Computed values

We ran rVV10 on a neutral Te vacancy (V_Te) (site 2 of 4) in WMo3Te8 (space group P-6m2) (36-atom host supercell) and found that its net spin moment of the cell is 2 μB and its largest spin moment on one atom is 0.460 μB.
When Pb2Ge2S3Te3 (space group Cm) is calculated with DFT (LDA), the density of states within about 0.4 eV of the Fermi level is 0.450 states/eV per atom.